Computed values

- amorphous InGaZnO$_4$ (a-InGaZnO$_4$), O atom (neighbours Zn at 2.07 Å (which has 5 O), In at 2.09 Å (4 O), In at 2.12 Å (5 O), Zn at 2.13 Å (4 O); 2.48 Å from the defect) at an O vacancy holding one H (charge 0; as H on metal; the missing O was bonded to 2 In and 1 Zn; nearest metals In at 2.0 Å, In at 2.0 Å, Zn at 2.2 Å, Ga at 2.9 Å and Ga at 3.0 Å): HSE06 on r²SCAN geometries (remark: a learned potential made the glass; it may ionize in a larger cell; this form is never the stable one in HSE06) integrated s spin density within the atom's PAW sphere 0.004 electrons, spin-up minus spin-down p occupancy of the atom's PAW sphere 0.053 electrons
- amorphous oxide of Ga and Zn in the atomic ratio 2:1, Ga atom (neighbours O at 1.80, 1.88 and 1.99 Å; H at 1.79 Å; nearest metal Zn at 2.70 Å; 1.7 Å from the defect) at an O vacancy holding one H (charge 0; as H on metal; the missing O was bonded to 3 Ga; nearest metals Ga at 1.7 Å, Ga at 2.0 Å, Ga at 2.0 Å, Zn at 3.5 Å and Ga at 3.5 Å): r²SCAN (remark: a learned potential made the glass; this form is never the stable one in HSE06) integrated s spin density within the atom's PAW sphere 0.027 electrons, spin-up minus spin-down p occupancy of the atom's PAW sphere 0.031 electrons, d component of the site-projected spin magnetisation (PAW sphere) 0.012 electrons
- amorphous In-Ga-Zn-O (In:Ga:Zn = 1:1:2), Zn atom (neighbours O at 1.87, 1.91 and 1.96 Å; nearest metal Ga at 3.02 Å; 2.51 Å from the defect) at an O vacancy with one H 2.2 Å away (charge 0; as H on metal; the missing O was bonded to 2 Ga and 1 Zn; the metals nearest to the vacant site are Ga at 1.9 Å, Zn at 2.5 Å, Ga at 2.7 Å, Zn at 3.1 Å and Zn at 3.2 Å): HSE06 on r²SCAN geometries (remark: a learned potential made the glass; this form is never the stable one in HSE06) integrated s spin density within the atom's PAW sphere 0.005 electrons, spin-up minus spin-down p occupancy of the atom's PAW sphere 0.010 electrons, d component of the site-projected spin magnetisation (PAW sphere) 0.006 electrons
- amorphous In-Ga-Zn-O (In:Ga:Zn = 1:3:6), Zn atom (neighbours O at 1.90, 1.96 and 1.98 Å; nearest metal Zn at 2.69 Å; 1.9 Å from the defect) at an O vacancy holding one H (charge 0; as H on metal; the missing O was bonded to 1 Ga and 3 Zn; nearest metals Zn at 1.5 Å, Zn at 1.9 Å, Zn at 2.3 Å, Ga at 2.5 Å and In at 3.6 Å): r²SCAN (remark: a learned potential made the glass; it may ionize in a larger cell; this form is never the stable one in HSE06) integrated s spin density within the atom's PAW sphere 0.052 electrons, spin-up minus spin-down p occupancy of the atom's PAW sphere 0.057 electrons, d component of the site-projected spin magnetisation (PAW sphere) 0.014 electrons